Within r2SCAN, an O atom (bonded to 1 Ga and 2 Zn; to 1 In, 1 Ga and 2 Zn without the defect; 2.66 Å from the defect) at an O vacancy holding one H (charge +1; as H on metal; the missing O was bonded to 1 Ga and 2 Zn; nearest metals Ga at 1.7 Å, Zn at 2.0 Å, Ga at 3.0 Å, Zn at 3.1 Å and Ga at 3.7 Å) in amorphous InGaZnO4 of low density (5.53 g/cm³) (remark: such values missed their lab check; a learned potential made the glass) is found to have a quadrupole coupling C_Q of ¹⁷O of 5.05 MHz and a field-gradient asymmetry η of 0.31.